Simulation summary

Crystal, Symmetry, Method, Result
Cs3AcU2Te6 (cesium actinium uranium telluride), "C2/m, monoclinic", r²SCAN+rVV10, average Bader volume of Cs 41.2 Å3; average Bader volume of Ac 27.8 Å3; average Bader volume of U 25.2 Å3; average Bader volume of Te 51.9 Å3
intermetallic YNi2Ga2, "I4/mmm, tetragonal", r²SCAN, average Bader volume of Y 15.5 Å3; average Bader volume of Ni 15.3 Å3; average Bader volume of Ga 17.2 Å3
TlSrO2Br, "P2_1/m, monoclinic", r²SCAN+rVV10, average Bader volume of Tl 20.7 Å3; average Bader volume of Sr 18.4 Å3; average Bader volume of Br 43.0 Å3; average Bader volume of O 17.0 Å3
SrCoIn5, P4/mmm, r²SCAN, average Bader volume of Sr 18.3 Å3; average Bader volume of Co 16.7 Å3; average Bader volume of In 26.4 Å3
SrPdCu2Si (strontium palladium copper silicide), "Imm2, orthorhombic", r²SCAN, average Bader volume of Sr 17.6 Å3; average Bader volume of Pd 21.4 Å3; average Bader volume of Cu 16.8 Å3; average Bader volume of Si 17.5 Å3
Li2Pt3Sb2 (lithium platinum antimonide), "R3m, rhombohedral", r²SCAN, average Bader volume of Li 3.3 Å3; average Bader volume of Pt 23.7 Å3; average Bader volume of Sb 21.8 Å3
intermetallic NiRuAl2, "P4/mmm, tetragonal", r²SCAN, average Bader volume of Ni 16.2 Å3; average Bader volume of Ru 23.5 Å3; average Bader volume of Al 5.2 Å3
CaLaCoFeO6, "Pc, monoclinic", r²SCAN+U, average Bader volume of Ca 11.4 Å3; average Bader volume of La 16.7 Å3; average Bader volume of Co 6.8 Å3; average Bader volume of Fe 7.0 Å3; average Bader volume of O 11.5 Å3